compound	symmetry	system	experiment	method	remark	result
AlGa2P2As	Imm2	-	-	GFN1-xTB (tight binding)	-	average volume per atom 22 Å³ per atom
CrOCl	-	sheet, +1.6% biaxial strain in its plane	-	RPBE+U	-	net magnetic moment μ 1.0 μ_B/atom
SnSSe	-	sheet	-	DFT (LDA)	-	calculated E_g (direct) 0.954 eV
3C-SiC	#216	+3% biaxial strain in the (001) plane	unstrained SiC (cubic, F-43m): smallest direct gap = 6.0 eV (300 K)	GW (G0W0 from PBE)	-	calculated E_g (direct) 5.456 eV
Ga3B2N5	I-4m2	+1.5% shear strain between [001] and [110]	-	DFT-PBEsol	-	calculated band-gap energy 2.9 eV
RuZrTiN3	P3m1	-	-	SevenNet-0 (machine-learned potential)	without LO-TO splitting	maximum zone-center phonon frequency (no LO-TO splitting) 543 cm-1
ScRh	Pm-3m	on the lattice of YRh	-	DFT (LDA)	-	bulk modulus 67 GPa
KY2CuS4	Cmcm	-1% biaxial strain in the (001) plane	-	DFT-PBE	-	calculated E_g (direct) 1.017 eV
B₂PAs	#115	-	-	DFT-r2SCAN	-	Debye temperature derived from elastic moduli 850.1 K
MoN	#216	-	-	DFT (LDA)	-	N(E) within ~0.2 eV of E_F 0.981 states/eV per atom; ⟨v_F⟩ 4.087 10⁵ m/s; relative energy vs. the P63mc polymorph 455.1 meV per atom
SnSi₇	#38	-1% biaxial strain in the (001) plane	-	GFN1-xTB (tight binding)	-	strain energy 1.714 meV per atom; half-trace of the in-plane stress tensor (compression negative) -1.206 GPa
AgSr₂O₄	#139	+1.5% uniaxial strain along [100]	-	DFT-PBE	-	c-axis lattice parameter 12.43 Å; ρ 5.454 g cm⁻³; average nearest-neighbor distance 2.157 Å; smallest first-neighbour distance of strontium 2.416 Å; maximum distance from Sr to its first-shell neighbors 2.932 Å; mean ε_trans -0.254 %
SiGe5N8	Pm	+2.4% biaxial strain in the (001) plane, other dimensions held	-	DFT (LDA)	-	hole effective mass (harmonic mean over directions) 1.317 m_e
Fe2Co3Ni3	P-4m2	-	-	DFT-PBE	-	N(E) within ~0.2 eV of E_F 0.779 states/eV per atom; near-E_F spin polarization -57.22 %; maximum local spin moment 2.760 Bohr magnetons
Co₂IrMn₂Ta	#51	-	-	DFT-PBE	-	unit cell dimension a 12.60 Å; unit-cell parameter b 2.744 Å; c-axis lattice parameter 4.588 Å
In2AlP2As	I-4m2	on the lattice of In2GaP2As	-	DFT-PBEsol	-	average nearest-neighbor distance 2.482 Å; average Al-site bond length (4 nearest neighbors) 2.403 Å
CoAuCuIn	F-43m	-	-	DFT-PBE	-	N(E) within ~0.2 eV of E_F 0.672 states/eV per atom; ⟨v_F⟩ 4.401 10⁵ m/s; near-E_F spin polarization -32.49 %; maximum local spin moment 0.662 Bohr magnetons
SiO2	P6422	-0.8% biaxial strain in the (0001) plane	unstrained SiO2 (β-quartz, P6222): a = 5.01, c = 5.47 Å, density = 2.53 g/cm³	DFT-PBEsol	-	unit cell dimension a 5.045 Å; c-axis lattice parameter 5.620 Å; ρ 2.416 g cm⁻³; average nearest-neighbor distance 1.615 Å; smallest first-neighbour distance of silicon 1.615 Å; maximum distance from Si to its first-shell neighbors 1.615 Å
CuCs₂SbF₆	#123	at 5 GPa	-	DFT-PBEsol	-	ΔV/V -14.18 %
Co₄TaNb	#216	-	-	DFT-r2SCAN	-	average volume per atom 12 Å³ per atom
Sn₂NiPtHf₂	#160	-	-	DFT-PBE	-	hole effective mass (harmonic mean over directions) 0.525 m_e
AlTa2C3	Cmcm	-	-	PET-OMat-S (machine-learned potential)	-	bulk modulus 272 GPa
ZrBr4	P2/c	-1.5% biaxial strain in the (001) plane	-	DFT (LDA)	doubtful	hole effective mass (harmonic mean over directions) 0.888 m_e
CaCN2	R-3m	-2.4% uniaxial strain along [11-20]	-	DFT-PBE	-	low-frequency dielectric constant 8
SiSn	F-43m	-	-	DFT-PBEsol	-	elastic stiffness constant C44 47.93 GPa; Poisson's ratio (Voigt–Reuss–Hill average) 0.243; Vickers hardness predicted by an empirical model 5.791 GPa; isotropic aggregate V_P 4.994 km/s; speed of sound (shear waves, polycrystal) 2.911 km/s; Debye temperature derived from elastic moduli 320.7 K
SnPdAg₂	#156	-	-	PBE+rVV10L	-	calculated band-gap energy 0.0 eV
Mg₃B₅C	#38	-2.4% biaxial strain in the (010) plane	-	AM05	-	N(E) within ~0.2 eV of E_F 0.149 states/eV per atom
ZrVZn	P-62c	-	-	DFT-PBE	-	maximum local spin moment 1.940 Bohr magnetons
Cu₂LaBaO₆	#123	-	-	DFT-PBE	-	ρ 6.841 g cm⁻³; average nearest-neighbor distance 2.118 Å; unit cell dimension a 3.923 Å; c-axis lattice parameter 7.874 Å; average Cu-site bond length (6 nearest neighbors) 1.970 Å
ReVMo₂S₈	#187	+2% biaxial strain in the (0001) plane, other dimensions held	-	PBE+D3(BJ)	doubtful	near-E_F spin polarization 5.17 %
Cr₂Se₃	#148	-	-	DFT (LDA)	without LO-TO splitting	maximum zone-center phonon frequency (no LO-TO splitting) 273 cm-1
MnCu₂SiO₄	#7	-	-	PBE+U	-	net magnetic moment μ 0.6 μ_B/atom